First-principles data

When Ruddlesden–Popper Cs<sub>2</sub>SnI<sub>2</sub>Cl<sub>2</sub> (space group I4/mmm, No. 139) is calculated with DD-RSH-CAM with spin-orbit coupling, the calculated bandgap difference (lowest direct − fundamental, DD-RSH-CAM) is 0.00 eV.
We ran DD-RSH-CAM with spin-orbit coupling on potassium tin bromide (KSnBr<sub>3</sub>) (space group R3c, No. 161) and found that its calculated bandgap difference (lowest direct − fundamental, DD-RSH-CAM) is 0.01 eV.
We ran DD-RSH-CAM on Ca<sub>3</sub>PCl<sub>3</sub> (space group Pm-3m, No. 221) and found that its calculated bandgap difference (lowest direct − fundamental, DD-RSH-CAM) is 0.00 eV.
When CsZnP (space group P63/mmc) is calculated with DD-RSH-CAM with spin-orbit coupling, the calculated bandgap difference (lowest direct − fundamental, DD-RSH-CAM) is 0.34 eV.
When ilmenite-type MgSnO3 (space group R-3) is calculated with DD-RSH-CAM with spin-orbit coupling, the calculated bandgap difference (lowest direct − fundamental, DD-RSH-CAM) is 0.22 eV.
When Cd<sub>2</sub>P<sub>2</sub>Se<sub>6</sub> (space group R-3, No. 148) is calculated with DD-RSH-CAM with spin-orbit coupling, the calculated bandgap difference (lowest direct − fundamental, DD-RSH-CAM) is 0.24 eV.
When Ca<sub>2</sub>CN (space group C2/m, No. 12) is calculated with DD-RSH-CAM, the calculated bandgap difference (lowest direct − fundamental, DD-RSH-CAM) is 0.00 eV.
When BeB<sub>2</sub>S<sub>4</sub> (space group I-4, No. 82) is calculated with DD-RSH-CAM, the calculated bandgap difference (lowest direct − fundamental, DD-RSH-CAM) is 0.00 eV.
When Sr<sub>2</sub>ZnO<sub>2</sub>Br<sub>2</sub> (space group I4/mmm, No. 139) is calculated with DD-RSH-CAM with spin-orbit coupling, the calculated bandgap difference (lowest direct − fundamental, DD-RSH-CAM) is 1.42 eV.
We ran DD-RSH-CAM with spin-orbit coupling on cesium rubidium aluminum bromide (Cs<sub>2</sub>RbAlBr<sub>6</sub>) (space group Fm-3m, No. 225) and found that its calculated bandgap difference (lowest direct − fundamental, DD-RSH-CAM) is 0.00 eV.
We ran DD-RSH-CAM with spin-orbit coupling on lithium copper selenide (Li<sub>5</sub>CuSe<sub>3</sub>) (space group Imm2, No. 44) and found that its calculated bandgap difference (lowest direct − fundamental, DD-RSH-CAM) is 0.16 eV.
We ran DD-RSH-CAM with spin-orbit coupling on barium lead bromide (BaPbBr<sub>4</sub>) (space group Pmn2<sub>1</sub>, No. 31) and found that its calculated bandgap difference (lowest direct − fundamental, DD-RSH-CAM) is 0.08 eV.